| formula | system | theory | remark | result |
|---|---|---|---|---|
| Si(100)-(2×1) with every dimer capped by one OH and one H, the OH groups aligned on one side of the row | C atom (in a molecule with no bond to the surface; bonded to 3 H and N; one of 3 alike) of intact adsorbed NMe3, adsorbed at an areal density of 0.85/nm² | r²SCAN ΔSCF on r²SCAN+rVV10 geometries | not checked against measurements; the surface is metastable, as it has a lower form | core-level C 1s binding-energy shift (relative to C bonded to 3 H and N in gaseous NMe3) -0.59 eV; initial-state part of the C 1s shift (relative to C bonded to 3 H and N in gaseous NMe3) 0.58 eV; final-state (screening) part of the C 1s shift (relative to C bonded to 3 H and N in gaseous NMe3) -1.17 eV |
| solid Ru(C10H18N2P)(C5Me5) (C10H18N2P has SMILES CC(C)(C)c1n[n-]c(C(C)(C)C)p1) | C2/c molecular crystal with 4 formula units in the primitive unit cell | PBE0-D4//rev-vdW-DF2 | the same calculation in rev-vdW-DF2 missed its lab check on differences between like compounds | static sublimation energy (no vibrations) 108.4 kJ/mol; sublimation enthalpy at 298 K (estimated as the static energy minus 2RT) 103.5 kJ/mol; D4 dispersion part of the static sublimation energy 120.2 kJ/mol |
| NbI₅* + H* → NbI₄* + HI* on Si-terminated NbSi₂(10-12) with a H precoverage of 9.8 per nm² | supercell area of 1.53 nm² | harmonic transition-state theory on r²SCAN+rVV10//rev-vdW-DF2 | the same calculation in rev-vdW-DF2 missed its lab check on clean surfaces' barriers; the surface itself rearranges; the layer rearranges into a higher form than its reference, and a lower one may exist; the barrier may be too high, as the path starts above the reactants' lowest state; may be too fast, as any rise to the separated fragments isn't counted | log10 of the forward rate constant in s⁻¹ (200 °C, per site at unit coverages) -5.8; log10 of the forward rate constant in s⁻¹ (300 °C, per site at unit coverages) -2.4; log10 of the forward rate constant in s⁻¹ (400 °C, per site at unit coverages) -0.1 |
| the reaction Al(EtCp)Cl2* → AlCl2* + (EtCp)* on Al/Ir-terminated IrAl(110) | - | optB88-vdW//rev-vdW-DF2 | the same calculation in rev-vdW-DF2 missed its lab check; an adsorbate's ring lies on the surface, and has nearly left its metal | activation barrier from the adsorbed reactant 0.56 eV |